ScNi4Cu8 (I4/mmm) by r²SCAN → nearest neighbours (Ni–Ni) 2.36 Å, nearest neighbours (Ni–Cu) 2.37 Å, nearest neighbours (Cu–Cu) 2.46 Å, nearest neighbours (Sc–Cu) 2.85 Å
scheelite-type thorium orthogermanate by r²SCAN → nearest neighbours (Ge–O) 1.77 Å, nearest neighbours (Th–O) 2.39 Å
Cs3SbBr6 (P42/m) by r²SCAN+rVV10 → nearest neighbours (Sb–Br) 2.80 Å, nearest neighbours (Cs–Br) 3.57 Å
MnFeBr4 (C2/m) by r²SCAN+U+rVV10 → nearest neighbours (Fe–Br) 2.64 Å, nearest neighbours (Mn–Br) 2.68 Å